Computed values

According to r²SCAN, an O atom (bonded to 3 In and 1 Zn; 3.79 Å from the defect) at an O vacancy (charge 0; the missing O was bonded to 3 In and 1 Zn; nearest metals In at 1.8 Å, In at 2.1 Å, Zn at 2.4 Å, In at 2.4 Å and Ga at 2.9 Å) in amorphous In-Ga-Zn oxide (In:Ga:Zn = 3:1:1) (remark: such values missed their lab check; a learned potential made the glass) has a ¹⁷O quadrupolar coupling constant C_Q of 1.61 MHz and an electric-field-gradient (EFG) asymmetry η of 0.50.
According to HSE06 on r²SCAN geometries, an O atom (bonded to 1 In and 3 Zn; 2.96 Å from the defect) at an O vacancy holding one H (charge -1; as H on metal; the missing O was bonded to 2 In and 2 Zn; nearest metals In at 1.9 Å, Zn at 2.1 Å, Zn at 2.1 Å, In at 2.2 Å and Zn at 3.5 Å) in amorphous In-Zn oxide (In:Zn = 1:2) (remark: such values missed their lab check; a learned potential made the glass; it may ionize in a larger cell; metals trap two of the electrons, and in HSE06 such forms are almost never as stable as charge +1) has a ¹⁷O quadrupolar coupling constant C_Q of 1.17 MHz.
According to r²SCAN with semicore states, a Zn atom (bonded to 4 O at 1.95 to 2.11 Å) in amorphous In-Zn oxide (In:Zn = 1:5) (defect-free, quenched sample 6) (remark: such values missed their lab check; a learned potential made the glass) has a nuclear quadrupole coupling constant C_Q of ⁶⁷Zn of 38.2 MHz.
According to rev-vdW-DF2, Zr-for-Si substitution at one site in the top plane of the Si-terminated MnP-type RhSi(011) surface (axes b < a < c) (remark: this method missed its lab check on pure metals) has a formation energy of substitutional Zr on the Si site (referenced to the elemental solids) of 0.31 eV.